DFT results

HSEsol run on Pb2TeS in R-3m finished: calculated smallest direct gap = 0.831 eV
r²SCAN+D4 run on AlB₂P₃ in Cmc2₁, (110) facet, 5.2 Å slab finished: calculated smallest direct gap = 1.370 eV